Relaxed structures from a DFT study of these cases:
- a 2-atom Bi cluster on W(110), with half a layer of O in threefold hollows (2×1)
- a single Bi adatom on W(110), with half a layer of O in threefold hollows (2×1)
- a 3-atom Bi cluster on W(110), with half a layer of O in threefold hollows (2×1)
- a 4-atom Bi cluster on W(110), with half a layer of O in threefold hollows (2×1)
- a 5-atom Bi cluster on W(110), with half a layer of O in threefold hollows (2×1)
- a 6-atom Bi cluster on W(110), with half a layer of O in threefold hollows (2×1)

They can include metastable forms and reference structures, such as a clean host or a free molecule. Learned potentials proposed many of the starting structures, and made any amorphous part.

A slab (BiO8W64), relaxed in r2SCAN+rVV10 with the first 32 atoms held:
73
Lattice="10.9511 0 0 -3.6504 10.3248 0 0 0 26.4" pbc="T T F"
W 0.913 1.291 2
W 3.65 1.291 2
W 6.388 1.291 2
W 9.126 1.291 2
W 0 3.872 2
W 2.738 3.872 2
W 5.476 3.872 2
W 8.213 3.872 2
W -0.913 6.453 2
W 1.825 6.453 2
W 4.563 6.453 2
W 7.301 6.453 2
W -1.825 9.034 2
W 0.913 9.034 2
W 3.65 9.034 2
W 6.388 9.034 2
W 0 0 4.235
W 2.738 0 4.235
W 5.476 0 4.235
W 8.213 0 4.235
W -0.913 2.581 4.235
W 1.825 2.581 4.235
W 4.563 2.581 4.235
W 7.301 2.581 4.235
W -1.825 5.162 4.235
W 0.913 5.162 4.235
W 3.65 5.162 4.235
W 6.388 5.162 4.235
W -2.738 7.744 4.235
W 0 7.744 4.235
W 2.738 7.744 4.235
W 5.476 7.744 4.235
W 2.726 3.884 6.447
W 1.8 6.451 6.436
W 0.919 1.314 6.48
W 3.635 1.304 6.454
W 6.384 1.296 6.495
W 9.11 1.294 6.468
W -0.01 3.88 6.492
W 5.469 3.877 6.497
W 8.198 3.881 6.463
W -0.935 6.465 6.502
W 4.548 6.456 6.479
W 7.279 6.463 6.481
W 0.898 9.044 6.453
W 3.65 9.037 6.498
W 6.375 9.043 6.486
W -1.84 9.051 6.518
W 5.395 0.091 8.645
W 3.55 5.247 8.629
W 2.63 7.804 8.635
W 10.876 0.11 8.689
W 7.332 2.54 8.719
W 1.848 2.56 8.693
W 4.482 2.654 8.66
W 9.957 2.659 8.661
W 0.928 5.134 8.7
W 6.408 5.132 8.725
W 9.027 5.257 8.675
W 0.022 7.715 8.698
W 5.44 7.683 8.74
W -0.887 10.306 8.711
W 8.124 7.831 8.758
W 4.606 10.292 8.764
O 0.424 3.492 9.845
O 5.906 3.469 9.85
O 6.82 0.908 9.867
O 1.447 0.967 9.889
O 4.968 5.996 9.874
O -0.482 6.066 9.855
O 3.915 8.597 9.877
O -1.289 8.657 9.885
Bi 6.645 8.985 11.021

A slab (BiO8W64), relaxed in RPBE with the first 32 atoms held:
73
Lattice="10.9511 0 0 -3.6504 10.3248 0 0 0 26.4" pbc="T T F"
W 0.913 1.291 2
W 3.65 1.291 2
W 6.388 1.291 2
W 9.126 1.291 2
W 0 3.872 2
W 2.738 3.872 2
W 5.476 3.872 2
W 8.213 3.872 2
W -0.913 6.453 2
W 1.825 6.453 2
W 4.563 6.453 2
W 7.301 6.453 2
W -1.825 9.034 2
W 0.913 9.034 2
W 3.65 9.034 2
W 6.388 9.034 2
W 0 0 4.235
W 2.738 0 4.235
W 5.476 0 4.235
W 8.213 0 4.235
W -0.913 2.581 4.235
W 1.825 2.581 4.235
W 4.563 2.581 4.235
W 7.301 2.581 4.235
W -1.825 5.162 4.235
W 0.913 5.162 4.235
W 3.65 5.162 4.235
W 6.388 5.162 4.235
W -2.738 7.744 4.235
W 0 7.744 4.235
W 2.738 7.744 4.235
W 5.476 7.744 4.235
W 0.916 1.31 6.527
W 3.634 1.306 6.497
W 6.383 1.295 6.542
W 9.109 1.295 6.516
W -0.011 3.879 6.539
W 2.724 3.886 6.49
W 5.468 3.878 6.545
W 8.196 3.882 6.508
W 1.799 6.454 6.48
W 4.549 6.458 6.527
W 7.278 6.465 6.528
W 0.895 9.046 6.496
W 3.649 9.037 6.547
W 6.374 9.044 6.534
W -0.937 6.465 6.552
W -1.841 9.049 6.569
W 5.39 0.098 8.727
W 4.476 2.661 8.743
W 9.951 2.665 8.745
W 3.546 5.253 8.712
W 2.624 7.811 8.719
W 10.873 0.106 8.784
W 7.319 2.55 8.805
W 1.836 2.565 8.777
W 0.916 5.143 8.784
W 6.395 5.141 8.813
W 9.022 5.259 8.76
W 0.01 7.724 8.784
W 5.433 7.694 8.834
W -0.897 10.314 8.798
W 8.118 7.837 8.855
W 4.593 10.3 8.856
O 6.814 0.914 9.996
O 1.454 0.979 10.02
O 0.422 3.498 9.969
O 5.899 3.475 9.977
O 4.958 6.001 10.003
O -0.485 6.071 9.981
O 3.9 8.594 10.01
O -1.284 8.668 10.02
Bi 6.642 9.004 11.181

A slab (BiO8W64), relaxed in PBEsol with the first 32 atoms held:
73
Lattice="10.9511 0 0 -3.6504 10.3248 0 0 0 26.4" pbc="T T F"
W 0.913 1.291 2
W 3.65 1.291 2
W 6.388 1.291 2
W 9.126 1.291 2
W 0 3.872 2
W 2.738 3.872 2
W 5.476 3.872 2
W 8.213 3.872 2
W -0.913 6.453 2
W 1.825 6.453 2
W 4.563 6.453 2
W 7.301 6.453 2
W -1.825 9.034 2
W 0.913 9.034 2
W 3.65 9.034 2
W 6.388 9.034 2
W 0 0 4.235
W 2.738 0 4.235
W 5.476 0 4.235
W 8.213 0 4.235
W -0.913 2.581 4.235
W 1.825 2.581 4.235
W 4.563 2.581 4.235
W 7.301 2.581 4.235
W -1.825 5.162 4.235
W 0.913 5.162 4.235
W 3.65 5.162 4.235
W 6.388 5.162 4.235
W -2.738 7.744 4.235
W 0 7.744 4.235
W 2.738 7.744 4.235
W 5.476 7.744 4.235
W 3.634 1.306 6.443
W 2.725 3.886 6.437
W 1.799 6.453 6.426
W 0.896 9.046 6.442
W 0.916 1.315 6.464
W 6.382 1.297 6.481
W 9.109 1.296 6.458
W -0.013 3.881 6.478
W 5.467 3.879 6.484
W 8.197 3.883 6.453
W -0.938 6.467 6.489
W 4.545 6.456 6.464
W 7.277 6.465 6.469
W 3.647 9.038 6.486
W 6.374 9.044 6.473
W -1.842 9.053 6.502
W 5.394 0.101 8.623
W 4.481 2.663 8.638
W 9.957 2.669 8.642
W 3.551 5.256 8.609
W 2.628 7.813 8.617
W 10.878 0.118 8.664
W 7.321 2.546 8.693
W 1.836 2.564 8.666
W 0.918 5.14 8.672
W 6.398 5.138 8.699
W 9.028 5.265 8.653
W 0.01 7.72 8.673
W 5.429 7.688 8.711
W 8.125 7.839 8.732
W -0.899 10.311 8.685
W 4.595 10.297 8.74
O 6.823 0.912 9.847
O 0.43 3.498 9.823
O 5.908 3.475 9.829
O -0.475 6.068 9.834
O 1.447 0.969 9.867
O 4.973 6.003 9.855
O 3.926 8.6 9.857
O -1.294 8.662 9.865
Bi 6.647 8.988 10.988

A slab (Bi2O8W64), relaxed in r2SCAN+rVV10 with the first 32 atoms held:
74
Lattice="10.9511 0 0 -3.6504 10.3248 0 0 0 26.4" pbc="T T F"
W 0.913 1.291 2
W 3.65 1.291 2
W 6.388 1.291 2
W 9.126 1.291 2
W 0 3.872 2
W 2.738 3.872 2
W 5.476 3.872 2
W 8.213 3.872 2
W -0.913 6.453 2
W 1.825 6.453 2
W 4.563 6.453 2
W 7.301 6.453 2
W -1.825 9.034 2
W 0.913 9.034 2
W 3.65 9.034 2
W 6.388 9.034 2
W 0 0 4.235
W 2.738 0 4.235
W 5.476 0 4.235
W 8.213 0 4.235
W -0.913 2.581 4.235
W 1.825 2.581 4.235
W 4.563 2.581 4.235
W 7.301 2.581 4.235
W -1.825 5.162 4.235
W 0.913 5.162 4.235
W 3.65 5.162 4.235
W 6.388 5.162 4.235
W -2.738 7.744 4.235
W 0 7.744 4.235
W 2.738 7.744 4.235
W 5.476 7.744 4.235
W 3.633 1.29 6.429
W 2.718 3.869 6.428
W 1.81 6.466 6.445
W 0.898 9.046 6.443
W 0.893 1.298 6.501
W 6.373 1.293 6.483
W 9.103 1.301 6.481
W -0.018 3.883 6.509
W 5.462 3.87 6.472
W 8.193 3.884 6.496
W -0.92 6.47 6.512
W 4.561 6.456 6.49
W 7.292 6.459 6.489
W -1.827 9.047 6.491
W 3.645 9.04 6.495
W 6.377 9.043 6.472
W 5.392 0.085 8.634
W 4.469 2.661 8.615
W 3.545 5.234 8.624
W 2.657 7.839 8.646
W 10.866 0.081 8.684
W 1.863 2.544 8.683
W 9.96 2.673 8.749
W 0.949 5.131 8.684
W 6.343 5.128 8.748
W 0.027 7.717 8.693
W 5.497 7.738 8.73
W 8.13 7.819 8.712
W -0.888 10.288 8.69
W 4.591 10.311 8.734
W 7.283 2.552 8.763
W 9.042 5.243 8.769
O 1.35 0.9 9.849
O 4.825 6.096 9.847
O 6.787 0.833 9.879
O 5.778 3.445 9.888
O 0.585 3.495 9.875
O -0.3 6.111 9.888
O -1.326 8.69 9.875
O 4.067 8.654 9.857
Bi 7.604 6.21 11.137
Bi 8.72 3.385 11.195

A slab (Bi2O8W64), relaxed in r2SCAN+rVV10 with the first 32 atoms held:
74
Lattice="10.9511 0 0 -3.6504 10.3248 0 0 0 26.4" pbc="T T F"
W 0.913 1.291 2
W 3.65 1.291 2
W 6.388 1.291 2
W 9.126 1.291 2
W 0 3.872 2
W 2.738 3.872 2
W 5.476 3.872 2
W 8.213 3.872 2
W -0.913 6.453 2
W 1.825 6.453 2
W 4.563 6.453 2
W 7.301 6.453 2
W -1.825 9.034 2
W 0.913 9.034 2
W 3.65 9.034 2
W 6.388 9.034 2
W 0 0 4.235
W 2.738 0 4.235
W 5.476 0 4.235
W 8.213 0 4.235
W -0.913 2.581 4.235
W 1.825 2.581 4.235
W 4.563 2.581 4.235
W 7.301 2.581 4.235
W -1.825 5.162 4.235
W 0.913 5.162 4.235
W 3.65 5.162 4.235
W 6.388 5.162 4.235
W -2.738 7.744 4.235
W 0 7.744 4.235
W 2.738 7.744 4.235
W 5.476 7.744 4.235
W 9.111 1.303 6.444
W 8.196 3.872 6.429
W 7.28 6.45 6.427
W 6.373 9.048 6.446
W 0.907 1.297 6.494
W 3.638 1.3 6.472
W 6.386 1.303 6.491
W -0.015 3.874 6.483
W 2.715 3.882 6.481
W 5.456 3.879 6.501
W -0.926 6.452 6.473
W 1.804 6.465 6.496
W 4.546 6.465 6.508
W -1.827 9.038 6.49
W 0.904 9.041 6.489
W 3.643 9.051 6.512
W 10.87 0.097 8.646
W 9.955 2.664 8.635
W 9.03 5.243 8.614
W 8.108 7.814 8.623
W 5.391 0.078 8.71
W 7.325 2.546 8.69
W 1.854 2.569 8.734
W 4.479 2.661 8.684
W 6.426 5.126 8.683
W 3.572 5.257 8.749
W -0.048 7.71 8.748
W 5.512 7.713 8.684
W -0.891 10.32 8.73
W 4.589 10.299 8.693
W 0.894 5.134 8.764
W 2.654 7.821 8.77
O 5.912 3.481 9.85
O -1.565 8.678 9.846
O 1.329 0.911 9.857
O 6.887 0.947 9.874
O 0.396 3.414 9.88
O -0.612 6.027 9.888
O 5.148 6.078 9.875
O 4.262 8.693 9.888
Bi 1.214 8.791 11.134
Bi 2.333 5.957 11.197

A slab (Bi2O8W64), relaxed in RPBE with the first 32 atoms held:
74
Lattice="10.9511 0 0 -3.6504 10.3248 0 0 0 26.4" pbc="T T F"
W 0.913 1.291 2
W 3.65 1.291 2
W 6.388 1.291 2
W 9.126 1.291 2
W 0 3.872 2
W 2.738 3.872 2
W 5.476 3.872 2
W 8.213 3.872 2
W -0.913 6.453 2
W 1.825 6.453 2
W 4.563 6.453 2
W 7.301 6.453 2
W -1.825 9.034 2
W 0.913 9.034 2
W 3.65 9.034 2
W 6.388 9.034 2
W 0 0 4.235
W 2.738 0 4.235
W 5.476 0 4.235
W 8.213 0 4.235
W -0.913 2.581 4.235
W 1.825 2.581 4.235
W 4.563 2.581 4.235
W 7.301 2.581 4.235
W -1.825 5.162 4.235
W 0.913 5.162 4.235
W 3.65 5.162 4.235
W 6.388 5.162 4.235
W -2.738 7.744 4.235
W 0 7.744 4.235
W 2.738 7.744 4.235
W 5.476 7.744 4.235
W 0.906 1.299 6.54
W 3.637 1.3 6.518
W 6.384 1.3 6.54
W 9.108 1.305 6.485
W -0.014 3.878 6.531
W 2.714 3.884 6.528
W 5.454 3.878 6.55
W 8.194 3.875 6.472
W -0.925 6.455 6.52
W 1.805 6.466 6.546
W 7.278 6.454 6.47
W -1.827 9.038 6.537
W 0.904 9.042 6.537
W 6.37 9.05 6.488
W 4.545 6.463 6.557
W 3.641 9.046 6.563
W 10.864 0.104 8.724
W 9.95 2.672 8.716
W 9.026 5.252 8.695
W 8.105 7.823 8.705
W 2.747 0 8.817
W 5.385 0.072 8.803
W 1.84 2.575 8.822
W 7.313 2.55 8.772
W 4.472 2.662 8.769
W 6.414 5.135 8.766
W 3.564 5.254 8.845
W -0.05 7.718 8.844
W 5.501 7.721 8.769
W 4.58 10.303 8.778
W 0.887 5.141 8.862
W 2.647 7.819 8.874
O 1.323 0.914 9.982
O 6.889 0.956 10.002
O 0.382 3.412 10.01
O 5.912 3.485 9.973
O -0.622 6.023 10.018
O 5.155 6.09 10.006
O -1.569 8.675 9.977
O 4.273 8.708 10.021
Bi 1.225 8.773 11.308
Bi 2.348 5.915 11.376

A slab (Bi2O8W64), relaxed in PBEsol with the first 32 atoms held:
74
Lattice="10.9511 0 0 -3.6504 10.3248 0 0 0 26.4" pbc="T T F"
W 0.913 1.291 2
W 3.65 1.291 2
W 6.388 1.291 2
W 9.126 1.291 2
W 0 3.872 2
W 2.738 3.872 2
W 5.476 3.872 2
W 8.213 3.872 2
W -0.913 6.453 2
W 1.825 6.453 2
W 4.563 6.453 2
W 7.301 6.453 2
W -1.825 9.034 2
W 0.913 9.034 2
W 3.65 9.034 2
W 6.388 9.034 2
W 0 0 4.235
W 2.738 0 4.235
W 5.476 0 4.235
W 8.213 0 4.235
W -0.913 2.581 4.235
W 1.825 2.581 4.235
W 4.563 2.581 4.235
W 7.301 2.581 4.235
W -1.825 5.162 4.235
W 0.913 5.162 4.235
W 3.65 5.162 4.235
W 6.388 5.162 4.235
W -2.738 7.744 4.235
W 0 7.744 4.235
W 2.738 7.744 4.235
W 5.476 7.744 4.235
W 9.109 1.305 6.434
W 8.196 3.875 6.422
W 7.28 6.454 6.419
W 6.372 9.051 6.436
W 0.906 1.299 6.481
W 3.638 1.303 6.462
W 6.384 1.305 6.475
W -0.016 3.876 6.47
W 2.713 3.883 6.468
W 5.454 3.88 6.488
W -0.927 6.454 6.459
W 1.803 6.466 6.484
W 4.546 6.466 6.492
W -1.827 9.04 6.478
W 0.904 9.043 6.478
W 3.641 9.051 6.495
W 10.866 0.105 8.622
W 9.955 2.675 8.614
W 9.031 5.254 8.595
W 8.106 7.825 8.605
W 5.392 0.086 8.688
W 7.314 2.547 8.663
W 1.842 2.571 8.709
W 4.479 2.67 8.664
W 0.883 5.137 8.738
W 6.417 5.13 8.659
W 3.579 5.258 8.72
W -0.057 7.713 8.72
W 5.502 7.715 8.66
W 2.661 7.827 8.746
W -0.902 10.322 8.707
W 4.576 10.299 8.666
O 1.33 0.912 9.836
O 5.924 3.483 9.829
O -1.548 8.677 9.831
O 6.891 0.949 9.854
O 0.402 3.42 9.862
O -0.598 6.03 9.872
O 5.143 6.079 9.854
O 4.255 8.693 9.868
Bi 2.33 5.956 11.15
Bi 1.208 8.799 11.089

A slab (Bi3O8W64), relaxed in r2SCAN+rVV10 with the first 32 atoms held:
75
Lattice="10.9511 0 0 -3.6504 10.3248 0 0 0 26.4" pbc="T T F"
W 0.913 1.291 2
W 3.65 1.291 2
W 6.388 1.291 2
W 9.126 1.291 2
W 0 3.872 2
W 2.738 3.872 2
W 5.476 3.872 2
W 8.213 3.872 2
W -0.913 6.453 2
W 1.825 6.453 2
W 4.563 6.453 2
W 7.301 6.453 2
W -1.825 9.034 2
W 0.913 9.034 2
W 3.65 9.034 2
W 6.388 9.034 2
W 0 0 4.235
W 2.738 0 4.235
W 5.476 0 4.235
W 8.213 0 4.235
W -0.913 2.581 4.235
W 1.825 2.581 4.235
W 4.563 2.581 4.235
W 7.301 2.581 4.235
W -1.825 5.162 4.235
W 0.913 5.162 4.235
W 3.65 5.162 4.235
W 6.388 5.162 4.235
W -2.738 7.744 4.235
W 0 7.744 4.235
W 2.738 7.744 4.235
W 5.476 7.744 4.235
W 3.638 1.292 6.42
W 2.716 3.875 6.422
W 1.807 6.464 6.438
W 0.898 9.035 6.425
W 0.897 1.307 6.497
W 6.377 1.288 6.476
W 9.11 1.302 6.502
W -0.018 3.886 6.514
W 5.466 3.869 6.472
W 8.202 3.877 6.505
W -0.927 6.465 6.517
W 4.561 6.457 6.489
W 7.291 6.46 6.49
W 3.64 9.039 6.484
W 6.371 9.041 6.483
W -1.83 9.053 6.482
W 5.403 0.074 8.62
W 4.471 2.665 8.602
W 3.547 5.235 8.617
W 2.663 7.839 8.621
W 10.894 0.075 8.74
W 1.865 2.551 8.664
W 0.941 5.129 8.679
W 6.346 5.126 8.743
W 0.031 7.71 8.69
W 8.154 7.851 8.701
W -0.866 10.292 8.659
W 7.263 2.55 8.761
W 9.947 2.661 8.801
W 9.038 5.235 8.791
W 5.508 7.727 8.755
W 4.565 10.285 8.774
O 6.712 0.844 9.89
O 1.508 0.931 9.854
O 0.607 3.516 9.88
O 5.76 3.466 9.88
O 4.816 6.04 9.859
O -0.337 6.098 9.889
O 4.041 8.568 9.889
O -1.283 8.696 9.878
Bi 7.513 6.454 11.067
Bi 9.734 0.565 11.239
Bi 8.564 3.348 11.244

A slab (Bi3O8W64), relaxed in r2SCAN+rVV10 with the first 32 atoms held:
75
Lattice="10.9511 0 0 -3.6504 10.3248 0 0 0 26.4" pbc="T T F"
W 0.913 1.291 2
W 3.65 1.291 2
W 6.388 1.291 2
W 9.126 1.291 2
W 0 3.872 2
W 2.738 3.872 2
W 5.476 3.872 2
W 8.213 3.872 2
W -0.913 6.453 2
W 1.825 6.453 2
W 4.563 6.453 2
W 7.301 6.453 2
W -1.825 9.034 2
W 0.913 9.034 2
W 3.65 9.034 2
W 6.388 9.034 2
W 0 0 4.235
W 2.738 0 4.235
W 5.476 0 4.235
W 8.213 0 4.235
W -0.913 2.581 4.235
W 1.825 2.581 4.235
W 4.563 2.581 4.235
W 7.301 2.581 4.235
W -1.825 5.162 4.235
W 0.913 5.162 4.235
W 3.65 5.162 4.235
W 6.388 5.162 4.235
W -2.738 7.744 4.235
W 0 7.744 4.235
W 2.738 7.744 4.235
W 5.476 7.744 4.235
W 2.717 3.877 6.442
W 0.906 1.3 6.492
W 3.644 1.304 6.454
W 6.392 1.307 6.488
W 9.11 1.31 6.456
W -0.019 3.887 6.505
W 5.464 3.874 6.483
W 8.201 3.891 6.469
W -0.932 6.463 6.508
W 1.807 6.468 6.468
W 4.549 6.462 6.498
W 7.284 6.455 6.461
W 0.907 9.048 6.475
W 3.647 9.05 6.508
W 6.378 9.043 6.457
W -1.813 9.053 6.475
W 10.86 0.085 8.644
W 4.459 2.656 8.642
W 3.538 5.23 8.645
W 5.373 0.074 8.7
W 7.311 2.535 8.709
W 1.837 2.553 8.705
W 9.94 2.668 8.67
W 0.942 5.13 8.699
W 6.367 5.095 8.718
W 8.991 5.244 8.727
W -0.017 7.731 8.72
W 5.495 7.718 8.722
W 2.649 7.808 8.732
W 8.107 7.83 8.673
W -0.905 10.308 8.708
W 4.58 10.289 8.704
O 1.326 0.917 9.849
O 6.879 0.921 9.881
O 5.878 3.425 9.865
O 0.425 3.482 9.858
O 4.916 6.024 9.86
O -1.413 8.707 9.861
O 4.189 8.665 9.902
O -0.381 5.999 9.958
Bi 7.545 6.47 11.173
Bi 1.452 8.824 11.213
Bi -0.461 6.594 12.075

A slab (Bi3O8W64, net moment 1 μB), relaxed in r2SCAN+rVV10 with the first 32 atoms held:
75
Lattice="10.9511 0 0 -3.6504 10.3248 0 0 0 26.4" pbc="T T F"
W 0.913 1.291 2
W 3.65 1.291 2
W 6.388 1.291 2
W 9.126 1.291 2
W 0 3.872 2
W 2.738 3.872 2
W 5.476 3.872 2
W 8.213 3.872 2
W -0.913 6.453 2
W 1.825 6.453 2
W 4.563 6.453 2
W 7.301 6.453 2
W -1.825 9.034 2
W 0.913 9.034 2
W 3.65 9.034 2
W 6.388 9.034 2
W 0 0 4.235
W 2.738 0 4.235
W 5.476 0 4.235
W 8.213 0 4.235
W -0.913 2.581 4.235
W 1.825 2.581 4.235
W 4.563 2.581 4.235
W 7.301 2.581 4.235
W -1.825 5.162 4.235
W 0.913 5.162 4.235
W 3.65 5.162 4.235
W 6.388 5.162 4.235
W -2.738 7.744 4.235
W 0 7.744 4.235
W 2.738 7.744 4.235
W 5.476 7.744 4.235
W 0.901 1.303 6.51
W 3.636 1.3 6.476
W 6.375 1.305 6.507
W 9.112 1.301 6.472
W 0.014 3.89 6.479
W 2.732 3.881 6.463
W 5.486 3.89 6.485
W 8.204 3.884 6.462
W -0.921 6.461 6.494
W 1.813 6.468 6.45
W 4.557 6.462 6.493
W 7.287 6.469 6.45
W -1.849 9.044 6.492
W 0.887 9.039 6.455
W 3.627 9.042 6.488
W 6.367 9.045 6.461
W 2.632 7.832 8.646
W 8.107 7.824 8.648
W 5.351 0.046 8.694
W 10.844 0.059 8.707
W 1.842 2.563 8.731
W 7.333 2.572 8.735
W 4.476 2.688 8.7
W 9.949 2.693 8.672
W 0.942 5.133 8.699
W 6.41 5.13 8.698
W 3.574 5.233 8.661
W 9.047 5.243 8.661
W 0.008 7.706 8.711
W 5.484 7.707 8.712
W -0.937 10.269 8.727
W 4.563 10.274 8.716
O 6.787 0.84 9.826
O -0.483 6.06 9.85
O 4.986 6.061 9.849
O 1.316 0.877 9.881
O 0.511 3.534 9.888
O 6.002 3.543 9.903
O -1.422 8.588 9.871
O 4.056 8.596 9.87
Bi 3.979 1.254 11.177
Bi 9.386 1.414 11.198
Bi 6.676 1.449 12.627

A slab (Bi3O8W64), relaxed in RPBE with the first 32 atoms held:
75
Lattice="10.9511 0 0 -3.6504 10.3248 0 0 0 26.4" pbc="T T F"
W 0.913 1.291 2
W 3.65 1.291 2
W 6.388 1.291 2
W 9.126 1.291 2
W 0 3.872 2
W 2.738 3.872 2
W 5.476 3.872 2
W 8.213 3.872 2
W -0.913 6.453 2
W 1.825 6.453 2
W 4.563 6.453 2
W 7.301 6.453 2
W -1.825 9.034 2
W 0.913 9.034 2
W 3.65 9.034 2
W 6.388 9.034 2
W 0 0 4.235
W 2.738 0 4.235
W 5.476 0 4.235
W 8.213 0 4.235
W -0.913 2.581 4.235
W 1.825 2.581 4.235
W 4.563 2.581 4.235
W 7.301 2.581 4.235
W -1.825 5.162 4.235
W 0.913 5.162 4.235
W 3.65 5.162 4.235
W 6.388 5.162 4.235
W -2.738 7.744 4.235
W 0 7.744 4.235
W 2.738 7.744 4.235
W 5.476 7.744 4.235
W 0.892 1.303 6.546
W 3.634 1.295 6.46
W 6.379 1.292 6.524
W 2.712 3.878 6.462
W 5.467 3.872 6.519
W 1.804 6.466 6.477
W 4.561 6.458 6.536
W 7.289 6.461 6.541
W -1.835 9.05 6.531
W 0.894 9.039 6.465
W 3.642 9.043 6.532
W 6.369 9.042 6.536
W 9.109 1.304 6.554
W -0.024 3.882 6.567
W 8.2 3.878 6.559
W -0.931 6.461 6.569
W 5.393 0.083 8.698
W 1.852 2.557 8.746
W 4.463 2.672 8.679
W 3.54 5.243 8.694
W 2.654 7.845 8.697
W -0.88 10.296 8.74
W 10.884 0.078 8.838
W 0.929 5.134 8.762
W 6.342 5.132 8.839
W 0.02 7.714 8.773
W 5.493 7.73 8.849
W 8.145 7.845 8.797
W 7.259 2.556 8.859
W 9.94 2.661 8.907
W 9.032 5.236 8.893
W 4.557 10.293 8.873
O 6.694 0.835 10.017
O 1.517 0.944 9.984
O 0.617 3.531 10.01
O 5.747 3.456 10.005
O 4.802 6.027 9.988
O -0.324 6.111 10.021
O 4.022 8.567 10.016
O -1.271 8.707 10.005
Bi 7.521 6.466 11.231
Bi 9.753 0.527 11.421
Bi 8.56 3.327 11.424

A slab (Bi3O8W64), relaxed in PBEsol with the first 32 atoms held:
75
Lattice="10.9511 0 0 -3.6504 10.3248 0 0 0 26.4" pbc="T T F"
W 0.913 1.291 2
W 3.65 1.291 2
W 6.388 1.291 2
W 9.126 1.291 2
W 0 3.872 2
W 2.738 3.872 2
W 5.476 3.872 2
W 8.213 3.872 2
W -0.913 6.453 2
W 1.825 6.453 2
W 4.563 6.453 2
W 7.301 6.453 2
W -1.825 9.034 2
W 0.913 9.034 2
W 3.65 9.034 2
W 6.388 9.034 2
W 0 0 4.235
W 2.738 0 4.235
W 5.476 0 4.235
W 8.213 0 4.235
W -0.913 2.581 4.235
W 1.825 2.581 4.235
W 4.563 2.581 4.235
W 7.301 2.581 4.235
W -1.825 5.162 4.235
W 0.913 5.162 4.235
W 3.65 5.162 4.235
W 6.388 5.162 4.235
W -2.738 7.744 4.235
W 0 7.744 4.235
W 2.738 7.744 4.235
W 5.476 7.744 4.235
W 3.637 1.295 6.412
W 2.715 3.878 6.414
W 1.806 6.467 6.429
W 0.897 9.039 6.418
W 0.896 1.307 6.481
W 6.376 1.289 6.463
W 9.108 1.303 6.491
W -0.02 3.885 6.499
W 5.465 3.87 6.458
W 8.2 3.879 6.495
W -0.928 6.465 6.502
W 4.562 6.459 6.478
W 7.29 6.463 6.48
W 3.639 9.04 6.47
W 6.368 9.043 6.473
W -1.831 9.054 6.467
W 5.401 0.086 8.6
W 1.856 2.554 8.641
W 4.47 2.675 8.583
W 3.544 5.245 8.598
W 2.662 7.848 8.6
W -0.877 10.293 8.635
W 10.9 0.083 8.71
W 7.254 2.553 8.737
W 0.929 5.13 8.655
W 6.338 5.129 8.719
W 0.021 7.711 8.665
W 5.5 7.729 8.738
W 8.157 7.862 8.676
W 9.955 2.666 8.774
W 9.044 5.243 8.767
W 4.552 10.288 8.75
O 1.504 0.93 9.834
O 4.829 6.04 9.842
O 6.721 0.849 9.874
O 0.603 3.516 9.86
O 5.771 3.468 9.863
O -0.337 6.099 9.871
O 4.043 8.575 9.871
O -1.278 8.694 9.858
Bi 7.514 6.455 11.03
Bi 9.722 0.585 11.189
Bi 8.556 3.374 11.196

A slab (Bi3O8W64, net moment 0.6 μB), relaxed in RPBE with the first 32 atoms held:
75
Lattice="10.9511 0 0 -3.6504 10.3248 0 0 0 26.4" pbc="T T F"
W 0.913 1.291 2
W 3.65 1.291 2
W 6.388 1.291 2
W 9.126 1.291 2
W 0 3.872 2
W 2.738 3.872 2
W 5.476 3.872 2
W 8.213 3.872 2
W -0.913 6.453 2
W 1.825 6.453 2
W 4.563 6.453 2
W 7.301 6.453 2
W -1.825 9.034 2
W 0.913 9.034 2
W 3.65 9.034 2
W 6.388 9.034 2
W 0 0 4.235
W 2.738 0 4.235
W 5.476 0 4.235
W 8.213 0 4.235
W -0.913 2.581 4.235
W 1.825 2.581 4.235
W 4.563 2.581 4.235
W 7.301 2.581 4.235
W -1.825 5.162 4.235
W 0.913 5.162 4.235
W 3.65 5.162 4.235
W 6.388 5.162 4.235
W -2.738 7.744 4.235
W 0 7.744 4.235
W 2.738 7.744 4.235
W 5.476 7.744 4.235
W 3.634 1.3 6.522
W 9.111 1.302 6.516
W 0.01 3.886 6.529
W 2.73 3.881 6.508
W 5.482 3.885 6.533
W 8.202 3.884 6.507
W -0.922 6.46 6.54
W 1.81 6.468 6.493
W 4.555 6.461 6.539
W 7.285 6.47 6.493
W -1.847 9.045 6.543
W 0.887 9.04 6.5
W 3.627 9.043 6.537
W 6.367 9.047 6.506
W 0.902 1.301 6.557
W 6.376 1.303 6.552
W 3.565 5.238 8.743
W 9.038 5.249 8.74
W 2.628 7.834 8.73
W 8.104 7.829 8.734
W 5.349 0.061 8.784
W 10.839 0.07 8.793
W 1.831 2.568 8.818
W 7.318 2.572 8.822
W 4.466 2.679 8.792
W 9.937 2.683 8.764
W 0.927 5.138 8.784
W 6.397 5.137 8.779
W -0.003 7.715 8.797
W 5.473 7.715 8.796
W -0.943 10.282 8.818
W 4.557 10.286 8.805
O 6.789 0.849 9.956
O 1.317 0.89 10.017
O 0.504 3.537 10.015
O 6 3.554 10.022
O -0.488 6.065 9.974
O 4.982 6.066 9.972
O -1.427 8.598 9.998
O 4.05 8.602 9.991
Bi 4.025 1.258 11.398
Bi 9.335 1.5 11.431
Bi 6.674 1.461 12.954
